Calculations on YZrBi [I4/mmm] (on the lattice of ScZrBi) with r2SCAN meta-GGA yield a density of states within about 0.2 eV of the Fermi energy of 0.857 states/eV per atom. With HSE03, we obtain for Sc₂InN [P6₃/mmc] (at the lattice parameters of Y₂InN) a density of states within about 0.2 eV of the Fermi energy of 0.578 states/eV per atom. With rev-vdW-DF2, we obtain for WRuAl₂ [Amm2] (at the lattice parameters of WRuIr₂) a density of states within about 0.2 eV of the Fermi energy of 0.750 states/eV per atom. With PBEsol+SOC, we obtain for V₃Co [Pm3̄n] a density of states within about 0.2 eV of the Fermi energy of 0.811 states/eV per atom. With MN15-L, we obtain for MnNiO₂ [Cmmm] (pressurized to 4 GPa) (remark: doubtful) a density of states within about 0.2 eV of the Fermi energy of 0.412 states/eV per atom, a DOS spin polarization near E_F of -36.43 % and a maximum atom-resolved spin moment of 4.507 μ_B. Calculations on ScGeSe3 [Cmc21] (+0.5% biaxial strain in the (010) plane) with rVV10 yield a density of states within about 0.2 eV of the Fermi energy of 0.338 states/eV per atom, an E(ε) − E(0) of 0.383 meV atom⁻¹ and a mean in-plane normal stress in the tension-positive convention of 0.489 GPa. Calculations on HfRu₂B₂ [I4/mmm] (pressurized to 12 GPa) with DFT-LDA yield a density of states within about 0.2 eV of the Fermi energy of 0.564 states/eV per atom. Calculations on CsCl-type FeSi with optB88-vdW (remark: doubtful) yield a density of states within about 0.2 eV of the Fermi energy of 0.308 states/eV per atom. With DFT (PBEsol), we obtain for Cu3Au-type NbIr₃ a density of states within about 0.2 eV of the Fermi energy of 0.391 states/eV per atom, an average band velocity magnitude at E_F of 6.101 10⁵ m/s, an intraband plasma frequency ω_p (isotropic average) of 5.548 eV and a ρ_0λ averaged over transport directions of 12.18 10⁻¹⁶ Ω m². Calculations on Rb2VBr4I2 [C2/m] with PBEsol+SOC yield a density of states within about 0.2 eV of the Fermi energy of 0.726 states/eV per atom, a maximum atom-resolved spin moment of 1.150 μ_B and a maximum absolute local orbital moment of 0.097 μ_B. Calculations on CaPtAuIn [R3m] (at the lattice parameters of SrPtAuIn) with r2SCAN meta-GGA yield a density of states within about 0.2 eV of the Fermi energy of 0.451 states/eV per atom, an average band velocity magnitude at E_F of 7.535 10⁵ m/s, an intraband plasma frequency ω_p (isotropic average) of 5.866 eV, an in-plane Drude plasma frequency of 6.744 eV, an intraband plasma energy for polarisation parallel to the c axis of 3.502 eV and a ρ_0λ averaged over transport directions of 12.95 10⁻¹⁶ Ω m². With r2SCAN meta-GGA, we obtain for TiAs [P6̄m2] a density of states within about 0.2 eV of the Fermi energy of 0.312 states/eV per atom, an average band velocity magnitude at E_F of 3.546 10⁵ m/s, a DOS spin polarization near E_F of 15.66 % and a maximum atom-resolved spin moment of 0.700 μ_B. Calculations on CaZrBi₂ [R3̄m] with r2SCAN+SOC yield a density of states within about 0.2 eV of the Fermi energy of 0.262 states/eV per atom and an average band velocity magnitude at E_F of 5.223 10⁵ m/s. With r2SCAN meta-GGA, we obtain for famatinite-type Cu₃AsSe₄ (-0.8% uniaxial strain parallel to [001]) a density of states within about 0.2 eV of the Fermi energy of 0.257 states/eV per atom. With HSE12s, we obtain for NiRu₃ [C2/m] a density of states within about 0.2 eV of the Fermi energy of 0.854 states/eV per atom and an average band velocity magnitude at E_F of 5.100 10⁵ m/s. With HSE06 hybrid DFT, we obtain for ScNi5 [F-43m] (+1.6% biaxial strain in the (111) plane) a density of states within about 0.2 eV of the Fermi energy of 0.737 states/eV per atom, an E(ε) − E(0) of 5.299 meV atom⁻¹ and a mean in-plane normal stress in the tension-positive convention of 4.428 GPa. With rev-vdW-DF2, we obtain for Sc₂AsSe [P6₃/mmc] (at the lattice parameters of Sc₂AsTe) a density of states within about 0.2 eV of the Fermi energy of 0.582 states/eV per atom. Calculations on CaMgIn [I4/mmm] with r2SCAN+SOC yield a density of states within about 0.2 eV of the Fermi energy of 0.622 states/eV per atom. Calculations on TaNi₂P₂ [P3̄m1] with mBEEF yield a density of states within about 0.2 eV of the Fermi energy of 0.493 states/eV per atom. With r2SCAN-L, we obtain for SrAg₂GaGe [I4mm] a density of states within about 0.2 eV of the Fermi energy of 0.398 states/eV per atom. With HSE06 hybrid DFT, we obtain for VRh [Cmmm] (-0.8% uniaxial strain parallel to [001]) a density of states within about 0.2 eV of the Fermi energy of 0.243 states/eV per atom, an average band velocity magnitude at E_F of 4.833 10⁵ m/s, an E(ε) − E(0) of 0.942 meV atom⁻¹ and a σ (uniaxial, tension positive) of -2.554 GPa. With r2SCAN+SOC, we obtain for Pd3PtIn4 [Pm] a density of states within about 0.2 eV of the Fermi energy of 0.403 states/eV per atom. With vdW-DF-cx, we obtain for PdIn₂ [I4/mcm] ((100)-plane biaxial strain: +0.8%) a density of states within about 0.2 eV of the Fermi energy of 0.381 states/eV per atom. Calculations on Pd₆Ag₂B [Fm3̄m] with DFT (PBEsol) (remark: doubtful) yield a density of states within about 0.2 eV of the Fermi energy of 0.444 states/eV per atom.